Task: estimate the HSE06 hybrid DFT result for a vacancy of Te next to a vacancy of Te in ZnTe [F-43m] (in its lowest form at each charge) (remark: the pair may not be bound; not checked against measurements).
Answer: (+4/+2) charge transition level above the VBM at -1.5% hydrostatic volume change 0.154 eV, (+4/+2) charge transition level above the VBM at +1.5% hydrostatic volume change 0.372 eV, (+4/+2) transition level above the valence band maximum under -2% biaxial (001) in-plane strain, for the lowest-energy orientation 0.078 eV, (+4/+2) transition level above the valence band maximum under +2% biaxial (001) in-plane strain, for the lowest-energy orientation 0.306 eV, (+4/+2) charge transition level above the VBM at -1% strain under uniaxial stress along [110], most favorable defect orientation 0.180 eV and (+4/+2) charge transition level above the VBM at +1% strain under uniaxial stress along [110], most favorable defect orientation 0.265 eV

Q: What does rev-vdW-DF2 give for the reaction Ni(CH2CHCH2)2* → Ni(CH2CHCH2)(CH2CHCH)* + H* on Si-terminated NiSi2(111) precovered with 7.8 Cl per nm² (1.15 nm² cell) (remark: this method missed its lab check on clean surfaces' barriers; the surface itself rearranges; the layer rearranges into a higher form than its reference, and a lower one may exist)?
A: The apparent activation energy relative to the gas-phase reactant is 1.55 eV.

Q: What does RPBE on rescaled r2SCAN geometries give for a free-standing 1.82 nm thick (001) film of HfSi2 [Cmcm, no. 63] (10 atomic layers, 300 K, current along [100]) (remark: not checked against measurements)?
A: The Sharvin conductance per width G_Sh/W at a Fermi-level offset of -0.2 eV is 7.60 G₀/nm, the Sharvin conductance per width G_Sh/W at a Fermi-level offset of -0.1 eV is 7.30 G₀/nm, the Sharvin conductance per width G_Sh/W at a Fermi-level offset of +0.1 eV is 5.09 G₀/nm and the Sharvin conductance per width G_Sh/W at a Fermi-level offset of +0.2 eV is 4.07 G₀/nm.

Task: estimate the TASK on r2SCAN geometries result for ZnSe (F-43m) with Br replacing 3.12% of the Se atoms (6.9×10²⁰ cm⁻³) (periodic array of neutral dopants, at the undoped r2SCAN lattice, no spin-orbit coupling) (remark: the same calculation in HSE06 missed its lab check).
Answer: calculated energy gap change due to doping, between the band edges of host character -0.026 eV

Q: What does r2SCAN meta-GGA give for migration of the tin interstitial in theta-Al2O3 (path: the lowest for long-range travel along one line, charge 0) (remark: a rival form or path lies close; it may have changed its form; not checked against measurements)?
A: The migration energy at +2% biaxial strain in the (001) plane is 0.449 eV.

Q: What does r2SCAN meta-GGA give for F at a vacancy of Cu near Cu on Al's site in CuAl [C2/m] (replacing one 2d Al atom, cell with β = 125°) (remark: another form has nearly the same energy)?
A: The point-defect relaxation volume from a 240-site supercell calculation is 0.6 Å³, the minimum interatomic distance between the defect atom and Al is 1.79 Å and the Bader charge of the F defect atom is -1.03 e.

Q: What does DD-r2SCAN give for a complex of an indium atom occupying a zinc lattice site and a silver atom occupying a zinc lattice site in wurtzite ZnO [P6_3mc, no. 186] (in its lowest form at each charge) (remark: not checked against measurements)?
A: The relaxation volume in charge state +1 with the Fermi level at the valence band maximum is 14.3 Å³, the ΔV_rel (q = +1, E_F = E_C) is 16.8 Å³, the biaxial strain coefficient of the formation energy ((001) plane, tensile strain positive) in charge state +1, Fermi energy at the valence-band maximum is -215 meV/%, the lowest slope of formation energy vs. tensile strain among defect orientations, uniaxial stress along [100], charge +1, Fermi level at the valence band maximum is -94 meV/% and the maximum strain derivative of the defect formation energy over orientations, uniaxial tension along [100], charge state +1, Fermi level at the VBM is -37 meV/%.

Task: estimate the PBEsol on r2SCAN geometries result for a recoiling C atom in SiC [P63mc] (4H polytype, on one of the polytype's inequivalent sites, bonded to 4 Si, 192-atom cell at 0 K, kicked along [-1 0.52 0.48 0.73], 45° from pointing at a bonded neighbour, on a line that passes 0.9 Å from the Si atom 4.3 Å ahead, one trajectory after a recoil of 27.1 eV) (remark: not checked against measurements).
Answer: trajectory's peak potential energy above that of the defect-free crystal 21.37 eV

Q: What does DFT-LDA give for Sc-doped wurtzite ZnO with Sc on 12.5% of cation sites and charge-compensating vacancies on 6.25% of cation sites (stress-free, one quasi-random Zn39Sc6O48 cell, single domain) (remark: not checked against measurements)?
A: The e33 is 1.59 C m⁻², the e31 is -0.47 C m⁻², the e15 is -0.37 C m⁻² and the substrate-clamped piezoelectric coefficient (e31,f) is -1.46 C m⁻².

Task: estimate the LDA on r2SCAN+rVV10 geometries result for (0001)-oriented wurtzite Al0.67Sc0.33N between shorted (110)-oriented molybdenum electrodes (8 cation planes thick, ordered alloy with zigzag chains of the rarer cation, bcc Mo strained to fit the film, single domain, with Mg in place of all the outermost cations at its top interface) (remark: not checked against measurements; an interface reacted; such voltages were far off in lab checks, mostly with the wrong sign).
Answer: built-in potential at zero displacement field (top minus bottom electron barrier) 0.22 V

Q: What does r2SCAN meta-GGA give for an O atom (bonded to 3 In; 2.80 Å from the defect) at interstitial H (charge -1; as a hydroxyl; nearest metals In at 2.6 Å, In at 2.7 Å, In at 2.9 Å, In at 3.2 Å and In at 3.2 Å) in non-crystalline In2O3 (remark: such values missed their lab check; a learned potential made the glass; metals trap two of the electrons, and in HSE06 such forms are almost never as stable as charge +1; includes a lasting rearrangement of the glass)?
A: The ¹⁷O NMR quadrupolar coupling parameter C_Q is 5.86 MHz and the electric-field-gradient (EFG) asymmetry η is 0.51.

Task: estimate the HSE06 hybrid DFT result for a complex of a substitutional germanium dopant and a substitutional boron dopant in diamond (C) (in its lowest form at each charge).
Answer: hydrostatic strain-induced shift in formation energy for charge state q = +1 at ΔV/V = -1.5%, with E_F at the valence band maximum 524 meV, hydrostatic strain-induced shift in formation energy for charge state q = +1 at ΔV/V = +1.5%, with E_F at the valence band maximum -514 meV, formation energy shift for q = +1 at E_F = E_V under -2% in-plane biaxial strain on (001), energetically preferred orientation 1308 meV, formation energy shift for q = +1 at E_F = E_V under +2% in-plane biaxial strain on (001), energetically preferred orientation -1003 meV, strain-induced shift in formation energy for the lowest-energy defect orientation, uniaxial stress along [110], -1% strain, q = +1, E_F = E_VBM 269 meV and strain-induced shift in formation energy for the lowest-energy defect orientation, uniaxial stress along [110], +1% strain, q = +1, E_F = E_VBM -301 meV

Q: What does PBEsol on rescaled r2SCAN geometries give for Cl trapped at a vacancy of W in WN [Pm-3m] (Cl next to 3 W and 7 N, host N displaced off the lattice sites) (remark: not checked against measurements; the lowest interstitial has a host atom off its site, which may take a high barrier to reach; in the undisturbed crystal it would dissolve less, bind to vacancies much more strongly and perhaps move faster)?
A: The E_b of interstitial Cl to the vacancy (no ZPE, E_b > 0 for attraction) is 4.09 eV and the zero-point-corrected vacancy binding energy E_bind of interstitial Cl (ZPE from r2SCAN, positive when binding is favorable) is 4.10 eV.

Task: estimate the r2SCAN+rVV10 result for the band of the O-H stretch of hydrogen-bonded OH bonded to Si (the lower in wavenumber of 2 such; one mode per cell) at the reacting site after the step Hf-O-H* + AlMe3 → Hf-O-AlMe2* + CH4 (earlier: HfCl4 binds at O-H and loses Cl as HCl, then H2O replaces the grafted group's Cl with OH, releasing HCl (three times)) on α-cristobalite SiO2(101) surface with 4.9 single silanol groups per nm² (1.6 nm² cell) (remark: such values missed their lab check in r2SCAN+rVV10; the product may have lower forms).
Answer: harmonic wavenumber 3105 cm-1 and harmonic freq. (deuterated, H → D) 2274 cm-1

Task: estimate the HSE06 hybrid DFT result for interstitial H near the interface of amorphous Y2O3 on amorphous SiO2 (1.3 Å into the amorphous SiO2 from interface 1, bonded to 1 O at charge +1, bonded to 1 Si at charge -1) (remark: one site in one model; includes a wider rearrangement of the stack; not converged with the cell's size; this method missed its lab check).
Answer: +1/-1 trap level above the valence band edge of amorphous Y2O3 3.16 eV, E_CBM(a-Y2O3) − ε(+1/-1) 1.99 eV, +1/-1 trap level above the valence band edge of amorphous SiO2 4.58 eV and E_CBM(a-SiO2) − ε(+1/-1) 2.89 eV

Task: estimate the ωB97M-V/SMD//B3LYP-D4 result for Hf-N cleavage by aqueous HF2⁻ etchant on surface-oxidized Hf nitride (surface cluster model HfF3-NHHf(OH)3) (3 further explicit waters, etchant at 1 mol/L, a path on which the metal first binds the new group) (remark: this method missed its lab check; the metal has fewer neighbors than in many solids, so may react far more easily than its film; the metal may hold too few waters; ωB97M-V's barriers on metals are below measured ones; forms with a further bridge, which can be much lower, were left out).
Answer: ΔG‡(25 °C, largest rise from reactants or any earlier minimum) 66.3 kJ/mol and decadic logarithm of the Eyring–Polanyi rate per bond in s⁻¹ at 25 °C with etchant at 1 mol dm⁻³ 1.2

Task: estimate the PW6B95-D3(BJ)//ωB97X-D3(BJ) result for the product complex of the gas-phase abstraction Al(CH3CH(CH3)O)(CH3)2 + O → Al(CH3C(CH3)O)(CH3)2 + OH (triplet) (remark: not checked against measurements).
Answer: H − H(separated reactants) at 298 K -268.1 kJ/mol

Q: What does HSE06 on r2SCAN+rVV10 geometries give for a GaSe-type In2SeTe homobilayer with Se-terminated inner faces and Te-terminated outer faces in AbbA BccB stacking, In pairs in the middle of each layer (sites lettered from the bottom, anions in capitals) (remark: not checked against measurements)?
A: The valence band edge E_v relative to the upper vacuum level (at fractional position 0.12 along the line from Γ to K) is -5.652 eV, the layer 1 contribution to the VBM (layers counted from the bottom) is 53 %, the layer 2 contribution to the VBM (layers counted from the bottom) is 47 %, the CBM energy at the Γ point referenced to the top-surface vacuum level is -4.102 eV, the projected weight of the lowest-energy conduction band state on layer 1 from the bottom is 45 % and the projected weight of the lowest-energy conduction band state on layer 2 from the bottom is 55 %.

Q: What does transition-state theory with Eckart tunneling on ωB97M-V//ωB97X-D3(BJ) give for the abstraction reaction WO2Cl2 + SiCl3 → WO2Cl + SiCl4 in the gas phase (remark: not checked against measurements; strong spin-orbit coupling is left out)?
A: The log₁₀[k_∞(100 °C)/(cm³ molec⁻¹ s⁻¹)] is -17.4, the log₁₀[k_∞(200 °C)/(cm³ molec⁻¹ s⁻¹)] is -17.0, the log₁₀[k_∞(300 °C)/(cm³ molec⁻¹ s⁻¹)] is -16.7 and the log₁₀[k_∞(400 °C)/(cm³ molec⁻¹ s⁻¹)] is -16.5.

Task: estimate the TASK on r2SCAN geometries result for CdTe (F-43m) with Cu replacing 6.25% of the Cd atoms (9.0×10²⁰ cm⁻³) (periodic array of neutral dopants, at the undoped r2SCAN+rVV10 lattice, no spin-orbit coupling) (remark: not checked against measurements).
Answer: shift of the valence band maximum on doping, referenced to the host atomic cores 0.214 eV, Bloch spectral weight of the VB edge 81 %, Cu share of the VB edge 19 %, valence-band-edge spin splitting ΔE_v (minority − majority) 0.068 eV, change in CBM energy due to doping, with the host atom cores as reference 0.038 eV and spectral weight retained by the conduction band edge 100 %

Q: What does r2SCAN+rVV10 give for a Si dangling bond (backed by three O) near the interface of SiO2 on the polar faces of 4H-SiC (4.6 Å into the amorphous SiO2 from interface 1, the Si face, (0001), of 4H-SiC against SiO2, total charge 0, reaction: Si• + H2S → Si-SH + H) (remark: one path at one site in one model; not checked against measurements)?
A: The initial-state energy relative to the isolated neutral dangling bond and gas-phase H2S is -0.28 eV, the energy of the transition state with respect to the neutral dangling bond plus free H2S is 0.01 eV and the FS energy referenced to the separated reactants, neutral dangling bond and gas-phase H2S is -0.05 eV.

Task: estimate the harmonic transition-state theory on optB88-vdW//rev-vdW-DF2 result for the reaction Rh(cod)(Cp)* → Rh(cod)* + (Cp)* on Rh(211) (cod: 1,5-cyclooctadiene) (remark: the same calculation in rev-vdW-DF2 missed its lab check on barriers; an adsorbate's ring lies on the surface, and has nearly left its metal).
Answer: log₁₀ of the forward rate constant k_f (s⁻¹) at 200 °C 11.5, log₁₀ of the forward rate constant k_f (s⁻¹) at 300 °C 11.8 and log₁₀ of the forward rate constant k_f (s⁻¹) at 400 °C 12.0

Q: What does transition-state theory on RPBE with r2SCAN+rVV10's prefactor give for a single Mn adatom at a B step (with a triangular microfacet) of Ag(111) (remark: the same calculation in r2SCAN+rVV10 missed its lab check on barriers; the prefactor is assumed, and may be tenfold off; only a scale, as the barrier is under 3 kT)?
A: The step-edge exchange rate per path for adatom descent at 25 °C is 2.6e+11 s⁻¹, the step-edge exchange rate per path for adatom descent at 100 °C is 3.8e+11 s⁻¹, the step-edge exchange rate per path for adatom descent at 250 °C is 5.8e+11 s⁻¹ and the step-edge exchange rate per path for adatom descent at 400 °C is 7.3e+11 s⁻¹.

Q: What does LAK on r2SCAN geometries give for an O atom (bonded to 2 Ga and 1 Zn; 3.04 Å from the defect) at an O vacancy holding one H (charge -1; as H on metal; the missing O was bonded to 2 Ga and 1 Zn; nearest metals Ga at 1.4 Å, Ga at 2.0 Å, Zn at 2.0 Å, Ga at 3.3 Å and Ga at 3.5 Å) in amorphous Ga-Zn oxide (Ga:Zn = 1:1) (remark: such values missed their lab check; a learned potential made the glass; metals trap two of the electrons; includes a lasting rearrangement of the glass)?
A: The ¹⁷O NMR quadrupolar coupling parameter C_Q is 5.12 MHz.

Task: estimate the rev-vdW-DF2 result for an ordered monolayer of the phosphonic acid C4H11O3P (R-PO(OH)2 → RPO3H* + ½ H2, R = butyl) on bare WC(0001), ending in W (3.42 molecules per nm², 1 per cell) (remark: not checked against measurements).
Answer: per-molecule reaction energy ΔE_r (from the uncoated surface and gaseous reactant, ΔE_r < 0 favorable) -2.86 eV, areal reaction energy ΔE/A (uncoated surface and gas as reference, ΔE < 0 favorable) -9.8 eV/nm² and substrate work function before coating 5.10 eV

Q: What does DFT-LDA give for HfO2 in the tetragonal P42/nmc structure with 1.56% N and 1.56% F on the anion sublattice (stress-free, Hf32O62NF cell) (remark: the same calculation in r2SCAN+rVV10 missed its lab check)?
A: The energy above the polar orthorhombic phase (Pca2_1) is 72.6 meV per formula unit.

Q: What does HSE06 on r2SCAN geometries give for an Au atom inserted into amorphous Si3N4 (charge -1, Fermi level at mid-gap, mean over cells' lowest sites) (remark: not checked against measurements; a learned potential made the glass; the guest binds to a flaw of the glass in some cells)?
A: The E_sol (ref. free Au atom) is -0.58 eV.

Q: What does RPBE//rev-vdW-DF2 give for the surface reaction CH2C* → CHC* + H* on aluminum-terminated D023-ZrAl3(110)?
A: The E_TS − E_IS, with the adsorbed reactant as initial state is 1.26 eV.

Q: What does harmonic transition-state theory on RPBE//rev-vdW-DF2 give for the Hf(NH3)I2*-to-Hf(NH2)(HI)I* step over the Hf/N-terminated HfN(100) facet (remark: only an estimate, as no saddle converged)?
A: The log₁₀ of the forward rate constant k_f (s⁻¹) at 200 °C is -1.2, the log₁₀ of the forward rate constant k_f (s⁻¹) at 300 °C is 1.3, the log₁₀ of the forward rate constant k_f (s⁻¹) at 400 °C is 3.0 and the log10 of the reverse rate coefficient in s⁻¹ at 300 °C is 11.9.

Q: What does binary-encounter-Bethe (BEB) theory on Hartree-Fock orbitals with an ωB97M-V threshold give for gaseous SiMe2(nPr) (name: dimethyl(propyl)silicon) (remark: this method missed its lab check)?
A: The peak value of the total electron ionisation cross-section Q_ion is 17.6 Å².

Q: What does r2SCAN+rVV10 give for the ligand transfer F* + AlCl3 → Cl* + AlFCl2, which hands Cl to a top Ga atom (originally bonded to 3 F and 2 O) on fluorinated β-Ga2O3(010), with 11.6 F per nm² (1.37 nm² cell) (remark: not checked against measurements; the surface is metastable, as it has a lower form)?
A: The lowest bound-state energy found, referenced to the separated reactants is -3.21 eV and the energy of the separated products relative to the most strongly bound state found is 2.59 eV.

Q: What does r2SCAN+rVV10 on rev-vdW-DF2 geometries give for an ordered monolayer of the sulfonic acid C18H38O3S (R-SO3H → RSO3* + ½ H2, R = octadecyl) on pristine Ta(110) (3.72 molecules per nm², 2 per cell) (remark: this kind of calculation missed its lab check; such changes were mostly too negative)?
A: The WF shift vs. uncoated substrate is -2.94 eV.